| formula | case | theory | remark | Bader charge of the reacting Ta atom at the transition state [e] | Bader charge of the reacting N atom at the transition state [e] | Bader charge of the reacting C atom at the transition state [e] | Bader charge of the reacting H atom at the transition state [e] |
|---|---|---|---|---|---|---|---|
| distorted bare cubic TaN(100) surface | reaction Hf(OiPr)4 → C12H27HfO4* + H* (by C-H scission, with the H going to the surface's N; Hf(OiPr)4 = tetraisopropoxohafnium), slab cell with a surface area of 1.54 nm² | r2SCAN+rVV10 | a structure isn't fully relaxed; the ideal slab's distortion is peculiar to this cell | 1.84 | -1.74 | -0.40 | 0.36 |